First-principles data

We ran HSE06-D3(BJ)//r2SCAN+rVV10 on the reaction [C2H3O2]* + Ru(tmm)(CO)3 → [C2H3O2]Ru(tmm)(CO)2* + CO (Ru(tmm)(CO)3 = tricarbonyl(trimethylenemethane)ruthenium) at a full inhibitor layer of acetic acid (bound by AcOH + OH* → C2H3O2* + H2O; 5.7 per nm²) on wurtzite CoO(0001) with 5.7 bridging OH per nm² (a model of cobalt's native oxide) (1.40 nm² cell) (remark: not checked against measurements) and found that its reaction energy from the separated reactants to the adsorbed products is 1.33 eV and its overall energy change of reaction from isolated reactants to isolated products is 1.35 eV.

When the reaction [C2H3O2]* + AlMe2(OiPr) → Me* + [C2H3O2]AlMe(OiPr) (AlMe2(OiPr) = isopropoxodimethylaluminium) at a full inhibitor layer of acetic acid (bound by AcOH + OH* → C2H3O2* + H2O; 3.4 per nm²), less one molecule per cell, on a-SiO₂ (4.1 OH/nm²) (1.45 nm² cell) is calculated with optB88-vdW//r2SCAN+rVV10 (remark: not checked against measurements; one patch of a glass that a learned potential made; the slab has a lower form), the reaction energy from the separated reactants to the adsorbed products is -2.10 eV and the overall energy change of reaction from isolated reactants to isolated products is -1.00 eV.

When the reaction WF₆* + B* → WF₅* + BF* on the W(110) surface is calculated with optB88-vdW//rev-vdW-DF2 (remark: this method puts whole depositions too far uphill; an adsorbed state has a lower form, perhaps behind a barrier), the reaction energy for separately adsorbed reactants and products is -2.28 eV.

We ran r2SCAN+rVV10//rev-vdW-DF2 on CH₂CH(a) → C₂H₂(a) + H(a) on the Rh(211) facet (remark: not checked against measurements; the slab's lower magnetic state isn't used) and found that its reaction energy for separately adsorbed reactants and products is -0.64 eV.

We ran RPBE//rev-vdW-DF2 on the reaction Ni(CH3N(CH3)CH2C(CH3)O)* → Ni* + CH3N(CH3)CH2C(CH3)O* on Ni/Si-terminated NiSi(111) (remark: this method puts whole depositions too far uphill) and found that its reaction energy for separately adsorbed reactants and products is -0.16 eV.

When the etch step *PtF2 + *F → PtF3(g) (the Pt is an adatom, and takes F from the terrace) on F-covered Pt(111) (0.9 F atoms per nm² on the terrace) (1.07 nm² cell) is calculated with rev-vdW-DF2//r2SCAN+rVV10 (remark: not checked against measurements; its electronic state is in doubt), the surface reaction energy before product desorption is -0.38 eV.

When the etch step F2(g) → 2 F (each on 1 Ni) (F2 breaking its F-F bond) on clean (100) surface of NiO (1.38 nm² cell) is calculated with HSE06-D3(BJ)//r2SCAN+rVV10 (remark: not checked against measurements; no Hubbard U), the reaction energy with the separated reactants as the zero of energy is -2.07 eV.

When the reaction F* + H* → HF(g) (recombinative desorption) at the two atoms of one dimer (Si-F and Si-H) on silicon (001)-2x1 passivated with hydrogen except at the sites involved (2.36 nm² cell) is calculated with HSE06-D3(BJ)//r2SCAN+rVV10 with a CCSD(T) cluster correction (remark: not checked against measurements), the E(separated products) − E(initial state) is 3.14 eV, the reaction energy (to the adsorbed products, before desorption) is 2.95 eV and the energy of desorption of the volatile reaction product is 0.19 eV.

We ran r2SCAN+rVV10//rev-vdW-DF2 on the reaction Ta(CH3)3* → Ta(CH3)2* + CH3* on Si-terminated TaSi2(10-12) (remark: this method puts whole depositions too far uphill; the surface itself rearranges) and found that its reaction energy for separately adsorbed reactants and products is -0.58 eV.

When the reaction Si-C + H2O → Si-OH + H-C of one molecule with one Si-C bond in organosilicate glass (SiCOH) with CH2 as a quarter of its bridges (modelled as Si32C16O48H32) (at one 1.87 Å bond picked for a low product, with the attacked Si bonded to 2 O and 2 C, and the leaving C to 2 H and 2 Si at angles of 107°, 111° and 116° to the bond) is calculated with r2SCAN on r2SCAN+rVV10 geometries (remark: the same calculation in r2SCAN+rVV10 missed its lab check on reaction energies; the glass is a bond-switching model), the overall reaction energy from the free gas molecule and guest-free glass to the product (negative if downhill) is -1.07 eV.

We ran optB88-vdW//rev-vdW-DF2 on splitting of RuO(C₂H₄)F₃* into co-products RuOF₃* and C₂H₄* on the (0001) face of ruthenium (remark: this method puts whole depositions too far uphill) and found that its reaction energy for separately adsorbed reactants and products is -0.43 eV.

When the reaction O-H* + Ru(cymene)(chd) → O-Ru(cymene)(chd·H)* (Ru(cymene)(chd) = (1,3-cyclohexadiene)(p-cymene)ruthenium) on a-Al₂O₃ (7.2 OH/nm²) (1.11 nm² cell) is calculated with r2SCAN+rVV10 (remark: not checked against measurements; one patch of a glass that a learned potential made; the slab has a lower form), the reaction energy from the separated reactants to the adsorbed products is -0.56 eV.

We ran HSE06-D3(BJ)//r2SCAN+rVV10 on the reaction N-H* + Ru(dmbd)(CO)3 → N-Ru(CO)3(dmbd·H)* (Ru(dmbd)(CO)3 = tricarbonyl(2,3-dimethylbutadiene)ruthenium) on a-Si₃N₄ with 4.3 NH₂/nm² and 4.3 NH/nm² (1.16 nm² cell) (remark: not checked against measurements; its edge-sharing tetrahedra may be unusually reactive; one patch of a glass that a learned potential made; the slab has a lower form) and found that its reaction energy from the separated reactants to the adsorbed products is 0.54 eV.

We ran r2SCAN+rVV10 on the reaction InMe3 → InMe2* + Me* (InMe3 = trimethylindium) at a full inhibitor layer of aniline (bound by aniline → C6H6N* + ½ H2; 2.6 per nm²) on bare molybdenum(110) (1.54 nm² cell) (remark: not checked against measurements) and found that its reaction energy from the separated reactants to the adsorbed products is 1.05 eV.

When CH₂OH* dissociation into CH₂* and OH* on the Hf/N-terminated HfN(100) surface is calculated with r2SCAN+rVV10//rev-vdW-DF2 (remark: not checked against measurements; the program warned about an electronic state), the reaction energy for separately adsorbed reactants and products is -1.42 eV.

When the reaction H2O* + Cl* → HCl* + OH* on Al-terminated RuAl(100) is calculated with r2SCAN+rVV10//rev-vdW-DF2 (remark: not checked against measurements), the reaction energy for separately adsorbed reactants and products is 0.98 eV.

When the elementary step MoO(NH)Cl₃* → MoONCl₃* + H* on β-Mo₂N(001) (Mo/N termination) is calculated with r2SCAN+rVV10//rev-vdW-DF2 (remark: this method puts whole depositions too far uphill), the reaction energy for separately adsorbed reactants and products is 0.75 eV.

We ran ωB97M-V//r2SCAN+rVV10 on the reaction Si-H* + BuSH → Si-SBu* + H2 (BuSH = butanethiol) on Si₀.₅Ge₀.₅(100)-(2×1) with the dangling bond of each dimer atom saturated by one H (1.22 nm² cell) (remark: not checked against measurements; one random arrangement of the alloy) and found that its reaction energy from the separated reactants to the adsorbed products is -0.84 eV, its overall energy change of reaction from isolated reactants to isolated products is -0.78 eV and its ΔE_des (gaseous product) is 0.06 eV.

When the reaction Si-N + H2O → Si-OH + H-N of one molecule with one Si-N bond in amorphous SiOCN with 11% H (modelled as Si40O40N18C10H14) (at one 1.73 Å bond picked as typical, with the attacked Si bonded to 2 O, 1 N and 1 C, and the leaving N to 3 Si at angles of 116° and 118° to the bond) is calculated with rev-vdW-DF2 on r2SCAN+rVV10 geometries (remark: the same calculation in r2SCAN+rVV10 missed its lab check on reaction energies; the glass is a bond-switching model; the attacked bond doesn't fully break), the overall reaction energy from the free gas molecule and guest-free glass to the product (negative if downhill) is 0.94 eV.

When the reaction Y-O + H2O → Y-OH + H-O of one molecule with one Y-O bond in amorphous Y2O3 (at one 2.49 Å bond picked as typical, with the attacked Y bonded to 5 O, and the leaving O to 4 Y at angles of 102°, 114° and 115° to the bond) is calculated with PBE0-D3(BJ) on r2SCAN+rVV10 geometries (remark: the same calculation in r2SCAN+rVV10 missed its lab check on reaction energies; a learned potential made the glass; other bonds change too; the search is unsure in glasses with a metal; the molecule falls apart with no barrier; the attacked bond doesn't fully break), the overall reaction energy from the free gas molecule and guest-free glass to the product (negative if downhill) is 0.42 eV.

We ran r2SCAN+rVV10//rev-vdW-DF2 on the reaction CH3N(CH3)CH2C(CH3)O* → CH3N(CH3)CH2C(CH2)O* + H* on Cu(111) (remark: not checked against measurements) and found that its reaction energy for separately adsorbed reactants and products is -0.13 eV.

We ran rev-vdW-DF2 on the reaction Ti(cyclo[CCHCHCHCH])(N(CH3)2)3* → Ti(N(CH3)2)3* + cyclo[CCHCHCHCH]* on Si-terminated C49-TiSi2(021) (axes a < c < b) (remark: this method puts whole depositions too far uphill) and found that its reaction energy for separately adsorbed reactants and products is -0.38 eV.

When the reaction Hf-O + H2 → Hf-H + H-O of one molecule with one Hf-O bond in amorphous HfSiO4 (at one 2.07 Å bond picked as typical, with the attacked Hf bonded to 6 O, and the leaving O to 1 Si and 2 Hf at angles of 100° and 141° to the bond) is calculated with r2SCAN+rVV10 (remark: this method missed its lab check on reaction energies; a learned potential made the glass; other bonds change too; the search is unsure in glasses with a metal; the attacked bond doesn't fully break), the overall reaction energy from the free gas molecule and guest-free glass to the product (negative if downhill) is 1.38 eV.

We ran RPBE//rev-vdW-DF2 on CH₃N(CH)CH₂* dissociation to CH₃N(C)CH₂* + H* on Ni-terminated δ-Ni₂Si(100) (cell axes ordered b < a < c) (remark: not checked against measurements) and found that its reaction energy for separately adsorbed reactants and products is 0.75 eV.